First-principles data

1. TaAu2 [P6/mmm, hexagonal]: G₀W₀@r²SCAN lifetime of electrons at 2 eV by G0W0 5.2 fs, inelastic mean free path of electrons at 2 eV by G0W0 2.8 nm, inelastic mean free path of electrons at 5 eV by G0W0 1.3 nm, lifetime of holes at 2 eV by G0W0 8.3 fs, inelastic mean free path of holes at 2 eV by G0W0 5.7 nm
2. Zn3GaAl4 [R3m]: G₀W₀@r²SCAN lifetime of electrons at 2 eV by G0W0 14.0 fs, inelastic mean free path of electrons at 2 eV by G0W0 17.3 nm, inelastic mean free path of electrons at 5 eV by G0W0 4.4 nm, lifetime of holes at 2 eV by G0W0 13.2 fs, inelastic mean free path of holes at 2 eV by G0W0 15.5 nm
3. Cu5Si3 [Pbam, orthorhombic], start: r²SCAN: G₀W₀@r²SCAN lifetime of electrons at 2 eV by G0W0 14.3 fs, inelastic mean free path of electrons at 2 eV by G0W0 12.4 nm, lifetime of holes at 2 eV by G0W0 16.1 fs, inelastic mean free path of holes at 2 eV by G0W0 6.9 nm, inelastic mean free path of electrons at 5 eV by G0W0 2.7 nm
4. Cu3Zn2Ga [P-3m1, trigonal]: G₀W₀@r²SCAN (remark: a lower bound) lifetime of electrons at 2 eV by G0W0 32.9 fs, inelastic mean free path of electrons at 2 eV by G0W0 34.1 nm
5. aurostibite (gold diantimonide), start: r²SCAN: G₀W₀@r²SCAN lifetime of electrons at 2 eV by G0W0 7.7 fs, inelastic mean free path of electrons at 2 eV by G0W0 3.7 nm, lifetime of holes at 2 eV by G0W0 7.8 fs, inelastic mean free path of holes at 2 eV by G0W0 4.8 nm, inelastic mean free path of electrons at 5 eV by G0W0 1.4 nm
6. Pt2Ga2Ge [P-3m1, trigonal]: G₀W₀@r²SCAN lifetime of electrons at 2 eV by G0W0 8.8 fs, inelastic mean free path of electrons at 2 eV by G0W0 9.8 nm, inelastic mean free path of electrons at 5 eV by G0W0 2.5 nm, lifetime of holes at 2 eV by G0W0 15.2 fs, inelastic mean free path of holes at 2 eV by G0W0 8.9 nm
7. Sb3Se4 [C2/m, monoclinic]: G₀W₀@r²SCAN lifetime of electrons at 2 eV by G0W0 6.4 fs, inelastic mean free path of electrons at 2 eV by G0W0 3.4 nm, inelastic mean free path of electrons at 5 eV by G0W0 1.9 nm, lifetime of holes at 2 eV by G0W0 12.6 fs, inelastic mean free path of holes at 2 eV by G0W0 5.0 nm
8. Ni5Si3 [C2/c, monoclinic], start: r²SCAN: G₀W₀@r²SCAN lifetime of electrons at 2 eV by G0W0 8.5 fs, inelastic mean free path of electrons at 2 eV by G0W0 4.8 nm, lifetime of holes at 2 eV by G0W0 4.6 fs, inelastic mean free path of holes at 2 eV by G0W0 0.3 nm, inelastic mean free path of electrons at 5 eV by G0W0 1.5 nm
9. ε1-tricopper germanide [Pmmn, orthorhombic], start: r²SCAN: G₀W₀@r²SCAN lifetime of electrons at 2 eV by G0W0 18.5 fs, inelastic mean free path of electrons at 2 eV by G0W0 15.1 nm, lifetime of holes at 2 eV by G0W0 19.9 fs, inelastic mean free path of holes at 2 eV by G0W0 6.0 nm, inelastic mean free path of electrons at 5 eV by G0W0 3.5 nm
10. tungsten digermanide [I4/mmm, tetragonal]: G₀W₀@r²SCAN lifetime of electrons at 2 eV by G0W0 16.3 fs, inelastic mean free path of electrons at 2 eV by G0W0 10.0 nm, inelastic mean free path of electrons at 5 eV by G0W0 2.5 nm, lifetime of holes at 2 eV by G0W0 15.9 fs, inelastic mean free path of holes at 2 eV by G0W0 6.3 nm
11. Tl4Pb2Bi [Immm, orthorhombic], start: r²SCAN: G₀W₀@r²SCAN lifetime of electrons at 2 eV by G0W0 8.3 fs, inelastic mean free path of electrons at 2 eV by G0W0 7.5 nm, lifetime of holes at 2 eV by G0W0 6.2 fs, inelastic mean free path of holes at 2 eV by G0W0 4.3 nm, inelastic mean free path of electrons at 5 eV by G0W0 1.6 nm
12. 1T-rhodium ditelluride: G₀W₀@r²SCAN lifetime of electrons at 2 eV by G0W0 8.7 fs, inelastic mean free path of electrons at 2 eV by G0W0 6.0 nm, inelastic mean free path of electrons at 5 eV by G0W0 2.6 nm, lifetime of holes at 2 eV by G0W0 4.4 fs, inelastic mean free path of holes at 2 eV by G0W0 1.2 nm